Simulation summary

## rhombohedral SrPbPI (R3m, No. 160)
GLLB-SC results
remark: doubtful
electron effective mass: 0.37 m_0

## Al5P2As3 (Imm2)
r2SCAN results
remark: doubtful
electron effective mass: 0.32 m_0

## cubic GeCO₄ (F4̄3m, No. 216)
PBEsol results
electron effective mass: 0.58 m_0

## monoclinic GaAl₂As₂P (Cm, No. 8), +3.6% [100] uniaxial strain
r²SCAN+D3(BJ) results
electron effective mass: 0.34 m_0

## monoclinic InGa₃Al₂N₆ (Cm, No. 8), +2% [100] uniaxial strain
PBEsol results
electron effective mass: 0.18 m_0

## tetragonal Lu₂ScAlO₆ (I4/m, No. 87)
PBE results
electron effective mass: 0.91 m_0

## Mo2SSe3, sheet, +0.8% biaxial strain in its plane
PBEsol results
electron effective mass: 0.52 m_0

## CrO (P42/mmc), -1.6% biaxial strain in the (001) plane
PBEsol results
electron effective mass: 0.54 m_0

## GaIn3O6 (R3)
LDA results
electron effective mass: 0.17 m_0

## orthorhombic PbSnSSe (Amm2, No. 38), uniaxial [100] strain of -3%, laterally clamped
rev-vdW-DF2 results
electron effective mass: 0.20 m_0

## tetragonal SnGeO₂ (P4/nmm, No. 129), -0.8% isotropic strain within the (001) plane
LDA (VWN) results
electron effective mass: 0.28 m_0

## InSc2AlN4 (P-4m2), -0.75% uniaxial strain along [100]
PBE results
electron effective mass: 0.31 m_0

## tetragonal LaLuAl₂O₆ (I4̄2m, No. 121)
WC results
electron effective mass: 0.75 m_0

## LaLi2InO4 (C2/m), at 10 GPa
PBE results
electron effective mass: 0.40 m_0

## SnSi7Ge8 (P-4m2)
PW91 results
electron effective mass: 0.31 m_0

## Ge2SiN4 (R3m), +1.5% biaxial strain in the (11-20) plane
PBEsol results
electron effective mass: 0.37 m_0

## tetragonal Mg₃F₂Br₄ (I4/mmm, No. 139), +2.4% (001) biaxial strain, out-of-plane dimension fixed
RPBE results
electron effective mass: 0.38 m_0

## WSSe, two-dimensional (2D) nanosheet, +4% uniaxial strain along the shortest lattice vector, other dimensions fixed
PBEsol results
electron effective mass: 0.29 m_0

## CuBiS2 (Pnma), +3% uniaxial strain along [100]
PBE results
remark: doubtful: the k-points may have missed a band edge, or a crossing of bands
electron effective mass: 0.46 m_0

## tetragonal NaLaTi₂O₆ (P4/mmm, No. 123)
PBEsol results
remark: doubtful
electron effective mass: 0.60 m_0

## monoclinic Lu₂TaPO₈ (Cm, No. 8)
PBE results
electron effective mass: 1.31 m_0

## tetragonal AgLi₃H₈N₄ (I4̄, No. 82), -3% isotropic strain within the (001) plane
PBEsol results
electron effective mass: 0.52 m_0

## monoclinic As₂Se₃ (C2/m, No. 12), +1% [001] uniaxial strain
LDA results
electron effective mass: 0.21 m_0
observed: unstrained As2Se3 (phase not stated): electron mass = 0.36 m_e

## rhombohedral Y₂O₃ (R3̄c, No. 167), -1.6% isotropic strain within the (112̄0) plane
PBE results
electron effective mass: 0.52 m_0

## tetragonal Ba₃ZrHf₂O₉ (P4/mmm, No. 123), +0.5% isotropic strain within the (001) plane
PBE results
electron effective mass: 0.50 m_0

## orthorhombic SnSi₃C₄ (Amm2, No. 38), -0.8% [100] uniaxial strain
PBEsol results
electron effective mass: 0.29 m_0

## trigonal Al₄Se₃S (P3m1, No. 156), constrained to the Ga₄Se₃S lattice
LDA results
electron effective mass: 0.48 m_0

## trigonal PbZnSSe (P3m1, No. 156)
r²SCAN+D3(BJ) results
electron effective mass: 0.14 m_0

## MgGeO2 (P4mm)
LAK results
electron effective mass: 0.55 m_0

## trigonal InGaAlN₃ (P3m1, No. 156)
LDA results
electron effective mass: 0.15 m_0

## tetragonal BaPbSn₂O₆ (P4/mmm, No. 123)
r2SCAN results
electron effective mass: 0.25 m_0

## half-Heusler TaFeSb, +1% isotropic strain within the (001) plane
GLLB-SC results
remark: doubtful
electron effective mass: 0.38 m_0